Simulation summary

At the DFT-PBE level, caesium auride (CsAu) in P6_3/mmc, hexagonal shows a formation energy of -0.29 eV per atom.
According to DFT-PBE, RbCuO in R-3c, rhombohedral has a formation energy of -0.84 eV per atom.
At the DFT-r2SCAN level, PaCo2Si2 in I4/mmm, tetragonal shows a formation energy of -0.52 eV per atom.
At the DFT-r2SCAN level, LaCoNi4 in P-6m2, hexagonal shows a formation energy of -0.14 eV per atom. Measurements on LaCoNi4 (CaCu5 type, P6/mmm) find a formation enthalpy of -147.3 kJ/mol (298 K).
At the rev-vdW-DF2 level, LiSr2Pt3 in R-3m, rhombohedral shows a formation energy of -0.81 eV per atom.
According to r2SCAN+rVV10, ordered Hg0.8Cd0.2O in C2, monoclinic has a formation energy of -0.56 eV per atom.
At the DFT-r2SCAN level, CoSiP in Pmn2_1, orthorhombic (spin polarization neglected) shows a formation energy of -0.31 eV per atom.
At the r2SCAN+U level, Ba3Fe2O7 in P2_1/m, monoclinic shows a formation energy of -2.32 eV per atom.
According to DFT-r2SCAN, Ta2VW6As in P4/nmm, tetragonal has a formation energy of -0.15 eV per atom.
According to DFT-r2SCAN, FeCoNi2Be6 in P4/mmm, tetragonal has a formation energy of -0.26 eV per atom.
According to r2SCAN+rVV10, IrTeBr in P-3m1 has a formation energy of -0.31 eV per atom.
At the r2SCAN+rVV10 level, CsLaI3 in P6_3/mmc, hexagonal shows a formation energy of -1.67 eV per atom.
At the DFT-r2SCAN level, Th3P4-type Th3Sb4 shows a formation energy of -1.11 eV per atom.
At the DFT-r2SCAN level, NaTaO2 in R3m, rhombohedral shows a formation energy of -2.41 eV per atom.
According to rev-vdW-DF2, TlOCl in Pmmn has a formation energy of -0.78 eV per atom.
At the r2SCAN+U level, Ba2CoO3 in C2/c, monoclinic shows a formation energy of -2.30 eV per atom.
At the r2SCAN+U level, LiFe3O6 in R3, rhombohedral shows a formation energy of -1.52 eV per atom.
At the HSEsol level, K2Li3InTe4 in P42/nnm shows a formation energy of -1.05 eV per atom.
At the DFT-r2SCAN level, Ti3O in P-31m shows a formation energy of -1.51 eV per atom.
At the r2SCAN+rVV10 level, Li2HfI6 in P-31m, trigonal shows a formation energy of -1.14 eV per atom.
At the BEEF-vdW level, Li3AgMn2S4 in I-4 shows a formation energy of -0.89 eV per atom.
At the DFT-r2SCAN level, SrMg2Pt3 in P6/mmm, hexagonal shows a formation energy of -0.83 eV per atom.
According to DFT-r2SCAN, TlSbSe2 in R-3m, rhombohedral has a formation energy of -0.39 eV per atom.
According to DFT-PBE, Th7Co3 in P6_3mc, hexagonal has a formation energy of -0.25 eV per atom.